(010) NbTi5 surface [#38], 9.8 Å thick by r²SCAN+SOC (remark: doubtful: it includes the strain energy of another functional's geometry) -> surface energy per unit area 1.98 J m-2
(10-10) C14 V2Zr surface, 4.5 Å thick by vdW-DF2 -> calculated E_gap 0.00 eV; vs experimental value: bulk V2Zr (Fd-3m): band gap = 0 eV (a metal, no gap)
YNiGa2 [Cmcm] by HSE06 hybrid DFT -> electronic density of states near the Fermi level (within about 0.4 eV) 0.335 states/eV per atom
(110) La5PSb4 surface [#139], 12.7 Å thick by DFT-LDA -> work function φ 4.10 eV
KInS [Cmcm], (001) surface, 9.0 Å film by r²SCAN+rVV10 -> surface energy per unit area 0.31 J m-2
Sb3Se2 [#166], V(Sb) (q = 0) defect (3-fold site), calculated in a cell of 35 atoms by r²SCAN+D3(BJ) -> average outward relaxation of the first-neighbor shell around the defect 0.168 Å, largest host-atom relaxation distance 0.485 Å
Al3CoSn2Zr3 [#157] by optB88-vdW -> electronic density of states near the Fermi level (within about 0.4 eV) 0.599 states/eV per atom, spin polarization ratio near the Fermi energy -1.64 %, highest spin magnetic moment among all atomic sites 0.663 Bohr magnetons
Au2F8Mg [#14], Cl(F) defect (site 1 of 4), on 1 of 32 sublattice sites by DD-r²SCANH -> calculated largest E_g near the Fermi energy 5.829 eV, calculated HOMO-LUMO energy gap ΔE_HL 5.829 eV
Al2Ba3O6 [#139] by rigid-ion Morse (force field) -> atomic volume 14.7 Å^3/atom
Ge3Si [#11], Ge(Si) (q = 0) defect, calculated in a cell of 32 atoms by GGA-PBEsol -> calculated HOMO-LUMO energy gap ΔE_HL 0.000 eV
Co5Fe2Ni [#139], V(Ni) (q = 0) defect, calculated in a cell of 32 atoms by GGA-PBEsol (remark: doubtful: two programs disagree under PBEsol) -> electronic density of states near the Fermi level (within about 0.4 eV) 1.129 states/eV per atom, spin polarization ratio near the Fermi energy -42.83 %
Ca4LuB3O10 [Cm] by HSE06 hybrid DFT -> calculated largest E_g near the Fermi energy 6.182 eV, calculated HOMO-LUMO energy gap ΔE_HL 6.182 eV
CuNb2O6 [P-1] by r²SCAN+D3(BJ) (remark: not the ground state; doubtful) -> orientationally averaged effective hole mass (harmonic average) 1.270 m₀
Ag5Al [#123], Al(i) (q = 0) defect, 24-atom cell, Ag-rich growth conditions by mBEEF (remark: doubtful: it includes the strain energy of another functional's geometry) -> E_form 2.35 eV
Pd14TiZr [#123], Ti(Pd) (q = 0) defect (site 3 of 5), 32-atom cell, chemical potentials of the pure elements by GGA-PBEsol -> E_form -2.36 eV
A15 PtTi3, Ag(Ti) defect, on 1 of 24 sublattice sites by GGA-PBEsol -> electronic density of states near the Fermi level (within about 0.4 eV) 1.114 states/eV per atom